Calculated properties

r2SCAN gives SrAg4Zn2 [I4/mmm] an electrons per atom (filled shells, Ag 4d) of 9.9, a band centre from the Fermi level (filled shells, Ag 4d) of -5.13 eV, an electrons per atom (filled shells, Zn 3d) of 10 and a band centre from the Fermi level (filled shells, Zn 3d) of -7.51 eV.
r2SCAN gives the Pd-In-Al compound Pd₈In₂Al [Immm] an electrons per atom (filled shells, Pd 4d) of 9.4, a band centre from the Fermi level (filled shells, Pd 4d) of -2.73 eV, an electrons per atom (filled shells, In 5s) of 1.1, a band centre from the Fermi level (filled shells, In 5s) of -6.20 eV, an electrons per atom (filled shells, In 5p) of 1.9 and a band centre from the Fermi level (filled shells, In 5p) of -3.58 eV.
r2SCAN gives K₂PdS₈O₂₆ [P1̄] a field gradient Vzz (K) of 1.02 ×10²¹ V/m², a field gradient's asymmetry (K) of 0.51, a quadrupole coupling size (K) of 1.49 MHz and a highest NQR line (K) of 0.774 MHz.
r2SCAN+rVV10 gives nickel cobalt telluride (NiCo₂Te₆) [P3̄1m] a field gradient Vzz (Ni) of 1.35 ×10²¹ V/m², a field gradient's asymmetry (Ni) of 0.00, a quadrupole coupling size (Ni) of 5.30 MHz, a highest NQR line (Ni) of 2.65 MHz, a field gradient Vzz (Co) of 2.03 ×10²¹ V/m² and a field gradient's asymmetry (Co) of 0.00.
r2SCAN+U predicts that K3Mn(AsO4)2 [C2/m] has a hole mass (along b) of 4.8 m_e and a hole mass (at 19° from [101]) of 34 m_e.
r2SCAN gives strontium platinum phosphide (SrPtP) [P2₁3] a formation energy of -1.26 eV/atom.
r2SCAN predicts that Mn3PdAl4 [Pmmm] has an electrons per atom (filled shells, Mn 3d) of 5.8, a band centre from the Fermi level (filled shells, Mn 3d) of -2.45 eV, an electrons per atom (filled shells, Pd 4d) of 9.3, a band centre from the Fermi level (filled shells, Pd 4d) of -4.17 eV, an electrons per atom (filled shells, Al 3p) of 2.4 and a band centre from the Fermi level (filled shells, Al 3p) of -3.86 eV.
r2SCAN predicts that the Ca-Y-Co compound CaY₁₂Co₆ [Im3̄] has an electrons per atom (filled shells, Y 4d) of 2.1, a band centre from the Fermi level (filled shells, Y 4d) of -1.44 eV, an electrons per atom (filled shells, Co 3d) of 7.9 and a band centre from the Fermi level (filled shells, Co 3d) of -1.81 eV.
r2SCAN predicts that the Ni-Rh compound NiRh [C2] has a states at the Fermi level per eV per atom of its element (Ni 3d) of 0.86 and a states at the Fermi level per eV per atom of its element (Rh 4d) of 1.09.
r2SCAN+rVV10 gives Y3Te2 [R-3m] a plasma frequency of 1.95 eV, a rms Fermi velocity of 2.86 ×10⁵ m/s, a resistivity times mean free path of 39.4 ×10⁻¹⁶ Ω m², a lowest plasma frequency of 1.79 eV, a highest plasma frequency of 2.02 eV and a resistivity times mean free path along best axis of 35.3 ×10⁻¹⁶ Ω m².
HSE06 predicts that Li8TcO6 [R-3] has a computed least direct gap of 3.52 eV.
r2SCAN gives the Ba-Cu-Ga compound BaCuGa₃ [Cmcm] a wavelength (dip in reflectance) of 480 nm and a reflectance (dip in reflectance) of 48 %.
r2SCAN+SOC predicts that sodium cerium phosphide (Na₂CeP₂) [P3̄m1] has a valence spin splitting of 0.00 meV, a valence spin splitting coefficient α of 0.00 eV Å, a conduction spin splitting of 0.00 meV and a conduction spin splitting coefficient α of 0.00 eV Å.
r2SCAN gives Y₄PNS₂ [P2/m] a unscreened plasma energy of free electrons of 3.98 eV, a least unscreened plasma energy over polarisations of 3.68 eV, a lowest plasmon of 2.02 eV, a width of clear window above plasmon of 0.00 eV, a plasmonic quality −ε1/ε2 at 633 nm of 0.06 and a sunlight absorbed by an opaque piece of 55 %.
r2SCAN predicts that platinum zinc antimonide (Pt₁₅Zn₄Sb) [P4/mmm] has a permittivity at 633 nm (ε1) of -3.8 and a permittivity at 633 nm (ε2) of 31.
r2SCAN predicts that EuYbSi₄N₇ [P6₃mc] has a permittivity at 633 nm (ε1) of 5.5 and a permittivity at 633 nm (ε2) of 0.10.